Formula, Space group, Theory, Remark, net magnetic moment μ [μ_B/atom]
Sc2Rh5Sn intermetallic, "Pbam, No. 55", DFT-r2SCAN, -, 0.00
Mg5Pt10Si16, F-43m, DFT-r2SCAN, -, 0.00
La5Zn2O2 (lanthanum zinc oxide), "Ima2, No. 46", r2SCAN+rVV10, -, 0.00
NiMn3O8 (nickel manganese oxide), "R-3m, No. 166", r2SCAN+U+rVV10, the magnetic order is undecided, 0.75
ordered ZnTe0.5S0.5, "I-42d, No. 122", DFT-r2SCAN, -, 0.00
TiCuSn intermetallic, "P6_3mc, No. 186", DFT-r2SCAN, the magnetic order is undecided, 0.00
Ti6Ga2P, P-62m, DFT-r2SCAN, -, 0.00
Ni3Zn intermetallic, "P6_3/mmc, No. 194", DFT-r2SCAN, -, 0.38
NaTaWO6, Imma, DFT-r2SCAN, -, 0.00
rock-salt YBi, "Fm-3m, No. 225", r2SCAN+rVV10, -, 0.00
AgCdInS3 (silver cadmium indium sulfide), "Cc, No. 9", DFT-r2SCAN, -, 0.00
Rb2MnO4 (rubidium manganese oxide), "Pnma, No. 62", DFT-r2SCAN, the magnetic order is undecided, 0.14
Pr2TeS, R3m, r2SCAN+rVV10, 4f moments left out, 0.00
HfTi4N4 (hafnium titanium nitride), "C2/m, No. 12", DFT-r2SCAN, -, 0.00
Zr5Sn3O (zirconium tin oxide), "P6_3/mcm, No. 193", DFT-r2SCAN, -, 0.00
Mg7FeSi4O16, P-1, r2SCAN+U, the magnetic order is undecided, 0.14
Ga11RuSe30 (gallium ruthenium selenide), "P1, No. 1", r2SCAN+rVV10, the magnetic order is undecided, 0.02
PbMgF4 (lead magnesium fluoride), "Cmc2_1, No. 36", r2SCAN+rVV10, -, 0.00
BaMg5Ge2 (barium magnesium germanide), "Immm, No. 71", DFT-r2SCAN, -, 0.00
Fe7Co2 intermetallic, "P-3m1, No. 164", r2SCAN+rVV10, -, 2.44
AgCu7In8S16 (silver copper indium sulfide), "I-4, No. 82", r2SCANh, -, 0.00
Mg17CdZn18Se18S18, P3m1, r2SCANh, -, 0.00
In8MoAs7S32, "I-4, No. 82", r2SCAN+rVV10, the magnetic order is undecided, 0.02
Si(CN2)2, "Pn-3m, No. 224", DFT-r2SCAN, -, 0.00
MoMn8Ni9Al18, C2/m, DFT-r2SCAN, -, 0.67
Co5Ga3 intermetallic, "Cmmm, No. 65", DFT-r2SCAN, -, 0.76
chalcopyrite CuAlS2, I-42d, DFT-r2SCAN, -, 0.00
PbSnS2 (lead tin sulfide), "Pmn2_1, No. 31", HSE06+D3, -, 0.00
ordered Ag2CdGe0.125Si0.875S4, "Cm, No. 8", r2SCANh, -, 0.00
AuCN, "P6mm, No. 183", r2SCAN+rVV10, -, 0.00
CaTa2O6, P-31m, r2SCAN+rVV10, -, 0.00
Bi7GaGe8Te20, "P3m1, No. 156", DFT (LDA), -, 0.00